Relaxed structures from a DFT study of one He atom on free-standing monolayer 1H-WS2 with a vacancy of one W and three of its S neighbours (cut from the upper face)

They can include metastable forms, forms that only their symmetry keeps from distorting, and reference structures, such as a clean host or a free molecule. Many lattices were held, and may come from another functional. Learned potentials proposed many of the starting structures, and made any amorphous part.

A sheet (1 He, 51 S and 26 W atoms), relaxed in r2SCAN+rVV10:
78
Lattice="14.2861 8.2481 0 -14.2861 8.2481 0 0 0 17" pbc="T T F"
S -3.178 1.835 4.576
S -1.608 4.615 4.595
S 1.633 4.591 4.628
S 9.486 7.333 4.595
S -11.107 10.032 4.648
S -3.16 12.786 4.628
S 0.045 12.85 4.648
S -7.957 4.594 4.713
S -4.779 4.573 4.686
S 4.768 4.58 4.677
S -9.555 7.323 4.688
S -6.357 7.319 4.691
S -3.186 7.335 4.673
S 0.006 7.34 4.663
S 3.186 7.345 4.678
S 6.341 7.339 4.673
S -7.937 10.075 4.679
S -4.768 10.065 4.678
S -1.582 10.077 4.677
S 1.592 10.084 4.679
S 4.77 10.094 4.691
S 7.937 10.1 4.686
S -6.353 12.821 4.663
S 3.167 12.861 4.688
S 0.063 1.609 5.03
S -1.362 15.636 5.029
W -1.574 2.787 6.072
W 11.086 8.218 6.073
W -4.721 2.726 6.221
W 4.755 2.745 6.232
W 1.626 2.806 6.165
W -3.171 5.495 6.225
W 0.006 5.478 6.194
W 3.182 5.511 6.237
W 6.354 5.503 6.228
W -7.942 8.245 6.242
W -4.766 8.24 6.246
W -1.589 8.242 6.227
W 1.592 8.248 6.234
W 7.942 8.247 6.225
W 4.767 8.256 6.246
W -6.347 10.994 6.234
W -3.182 10.985 6.237
W 0 11.005 6.232
W 3.175 11.004 6.242
W -1.616 13.685 6.165
W -4.741 13.752 6.194
W -9.56 5.52 6.262
W -6.351 5.494 6.259
W -11.108 8.268 6.25
W 6.353 11.001 6.259
W 1.572 13.734 6.25
S -13.112 7.57 7.104
S -2.98 1.721 7.705
S -1.558 4.517 7.733
S 9.596 7.339 7.733
S 3.099 1.85 7.791
S -7.952 4.591 7.817
S -4.734 4.552 7.793
S 1.564 4.574 7.774
S 4.77 4.582 7.791
S 7.961 4.598 7.772
S -6.355 7.33 7.813
S -3.167 7.316 7.796
S -0.001 7.303 7.771
S 3.175 7.335 7.803
S 6.367 7.333 7.796
S -9.571 7.38 7.814
S -7.942 10.088 7.793
S -4.765 10.079 7.803
S -1.583 10.074 7.791
S 1.578 10.082 7.793
S 4.761 10.087 7.813
S 7.977 10.072 7.793
S 3.11 12.847 7.814
S -3.179 12.855 7.774
S -0.052 12.887 7.791
He 12.761 8.876 12.424

A sheet (1 He, 51 S and 26 W atoms), relaxed in r2SCAN+rVV10:
78
Lattice="14.2861 8.2481 0 -14.2861 8.2481 0 0 0 17" pbc="T T F"
S -3.179 1.835 5.76
S -1.609 4.615 5.779
S 1.632 4.592 5.812
S 0.005 7.34 5.847
S 9.484 7.334 5.779
S -11.108 10.033 5.832
S -6.354 12.822 5.847
S -3.161 12.787 5.812
S 0.043 12.851 5.832
S -7.958 4.594 5.896
S -4.78 4.574 5.869
S 4.767 4.581 5.861
S -9.556 7.324 5.87
S -6.358 7.32 5.875
S -3.187 7.336 5.856
S 3.185 7.346 5.861
S 6.34 7.34 5.856
S -7.938 10.077 5.863
S -4.769 10.065 5.862
S -1.584 10.078 5.861
S 1.59 10.085 5.863
S 4.768 10.094 5.875
S 7.935 10.101 5.869
S 3.165 12.861 5.87
S 0.062 1.609 6.214
S -1.363 15.638 6.214
W -1.576 2.788 7.257
W 1.625 2.807 7.349
W 11.084 8.219 7.257
W -1.619 13.686 7.348
W -4.723 2.727 7.404
W 4.754 2.747 7.415
W -9.562 5.52 7.445
W -6.352 5.495 7.442
W -3.173 5.496 7.408
W 0.005 5.478 7.378
W 3.18 5.512 7.421
W 6.353 5.504 7.411
W -7.944 8.246 7.425
W -4.767 8.241 7.43
W -1.59 8.242 7.411
W 1.59 8.249 7.418
W 7.94 8.247 7.409
W -11.109 8.269 7.433
W 4.766 8.256 7.43
W -6.348 10.995 7.418
W -3.184 10.986 7.421
W -0.001 11.006 7.415
W 3.173 11.004 7.425
W 6.352 11.002 7.442
W 1.571 13.734 7.433
W -4.742 13.753 7.378
S -13.113 7.571 8.283
S -2.984 1.723 8.888
S -1.559 4.518 8.917
S 9.594 7.339 8.917
S 3.099 1.85 8.974
S -7.953 4.592 9
S -4.736 4.553 8.976
S 1.563 4.574 8.958
S 4.768 4.582 8.975
S 7.96 4.599 8.955
S -6.356 7.331 8.996
S -3.168 7.317 8.98
S -0.003 7.303 8.955
S 3.174 7.336 8.986
S 6.365 7.333 8.98
S -9.572 7.38 8.997
S -7.944 10.089 8.977
S -4.766 10.08 8.986
S -1.584 10.075 8.975
S 1.577 10.083 8.977
S 4.76 10.087 8.996
S 7.975 10.073 8.976
S 3.109 12.848 8.997
S -3.18 12.856 8.958
S -0.053 12.888 8.974
He 13.587 8.632 11.24

A sheet (1 He, 51 S and 26 W atoms), relaxed in r2SCAN+rVV10:
78
Lattice="14.2861 8.2481 0 -14.2861 8.2481 0 0 0 17" pbc="T T F"
He -12.674 7.351 5.903
S -3.176 1.835 7.856
S -1.608 4.616 7.875
S 1.633 4.592 7.908
S 0.006 7.341 7.943
S 9.486 7.334 7.874
S -11.106 10.033 7.929
S -6.354 12.822 7.943
S -3.159 12.788 7.908
S 0.045 12.852 7.929
S -7.957 4.595 7.993
S -4.779 4.574 7.966
S 4.768 4.581 7.957
S -9.555 7.325 7.969
S -6.357 7.32 7.971
S -3.186 7.337 7.953
S 3.186 7.346 7.957
S 6.341 7.341 7.952
S -7.937 10.077 7.96
S -4.768 10.066 7.958
S -1.582 10.079 7.957
S 1.592 10.086 7.959
S 4.77 10.096 7.971
S 7.937 10.102 7.966
S 3.166 12.863 7.968
S 0.064 1.609 8.311
S -1.362 15.638 8.31
W -1.573 2.789 9.353
W 1.627 2.807 9.446
W 11.085 8.218 9.352
W -1.617 13.686 9.445
W -4.72 2.727 9.5
W 4.755 2.747 9.512
W -9.561 5.521 9.542
W -6.351 5.495 9.539
W -3.171 5.497 9.505
W 0.006 5.479 9.474
W 3.182 5.513 9.517
W 6.354 5.505 9.507
W -7.942 8.246 9.522
W -4.766 8.241 9.526
W -1.589 8.243 9.507
W 1.592 8.25 9.514
W 7.941 8.248 9.504
W -11.108 8.27 9.532
W 4.767 8.257 9.526
W -6.347 10.995 9.514
W -3.183 10.986 9.517
W 0 11.006 9.512
W 3.174 11.005 9.522
W 6.353 11.002 9.539
W 1.572 13.735 9.531
W -4.741 13.753 9.474
S -13.113 7.572 10.381
S -2.98 1.722 10.984
S -1.558 4.519 11.013
S 9.595 7.34 11.013
S 3.1 1.852 11.072
S -7.952 4.592 11.097
S -4.734 4.553 11.073
S 1.565 4.576 11.054
S 4.77 4.584 11.071
S 7.961 4.599 11.051
S -6.354 7.331 11.093
S -3.167 7.318 11.076
S -0.001 7.304 11.051
S 3.175 7.337 11.082
S 6.366 7.334 11.075
S -9.57 7.381 11.095
S -7.942 10.09 11.074
S -4.765 10.08 11.083
S -1.583 10.076 11.071
S 1.578 10.083 11.073
S 4.761 10.088 11.093
S 7.977 10.073 11.072
S 3.11 12.848 11.095
S -3.179 12.856 11.054
S -0.053 12.888 11.071
